trigonal Cs₂PuCl₆ (P3̄m1), biaxial ε_∥ = +2.4%, (112̄0) plane; LDA+U; largest spin moment on one atom 4.003 μB
orthorhombic SrZn (Cmcm), using the SrAl cell parameters; DFT (PBEsol); electron-phonon coupling constant λ 0.475; electrons' mean free path at 300 K 5.474 nm
rhombohedral AuBiS₂ (R3̄m), biaxial ε_∥ = -1.5%, (0001) plane; r2SCAN meta-GGA; volume 28.0 Å³ per atom
Ni3InSnSe2 (R-3m); PET-OMat-S (machine-learned potential) (remark: without LO-TO splitting); highest zone-center phonon 323 cm⁻¹